With r²SCAN, we obtain for tetragonal Al$_{2}$Ni$_{5}$Zr (space group I4/mmm) an average Bader volume per Zr atom of 12.3 Å^3, an average Bader volume per Ni atom of 15.0 Å^3 and an average Bader volume per Al atom of 5.5 Å^3.
With r²SCAN, we obtain for triclinic As$_{2}$Ba$_{2}$O$_{7}$ (space group P-1) an average Bader volume per Ba atom of 24.5 Å^3, an average Bader volume per As atom of 8.1 Å^3 and an average Bader volume per O atom of 16.8 Å^3.